First-principles data

Compound, Space group, Method, Result
hexagonal ZrCu2Zn, "P63/mmc, #194", DFT (r2SCAN), DOS(EF) 0.52 per eV per atom
tetragonal Ni5Pd4, "I4/mmm, #139", DFT (r2SCAN), avg. Bader charge (Ni) 0.21 e; avg. Bader charge (Pd) -0.26 e
tetragonal Sc2Rh4Pd2B, "I4/mmm, #139", DFT (r2SCAN), imaginary part of the interband dielectric function at 3 eV 20; imaginary part of the interband dielectric function at 5 eV 8.6
monoclinic C10H10N2, "P21, #4", r²SCAN+rVV10, formation energy from the elements 0.0 eV per atom